Calculations on an O atom (bonded to 2 In and 2 Ga; 2.74 Å from the defect) at interstitial H (charge -1; as H on metal; nearest metals In at 1.8 Å, Ga at 2.3 Å, Ga at 2.5 Å, In at 3.0 Å and In at 3.1 Å) in amorphous oxide of In and Ga in the atomic ratio 1:2 with r2SCAN meta-GGA (remark: not checked against measurements; a learned potential made the glass; usually not the lowest form at this charge; without the cell's charged background, about 0.2 eV higher per unit of positive charge; with the core hole its sign may differ) yield an initial-state oxygen 1s core-electron binding energy minus its mean value in the film without defects of 0.27 eV and an initial-state O 1s core-level binding energy shift relative to the same atom in the defect-free structure of -0.06 eV.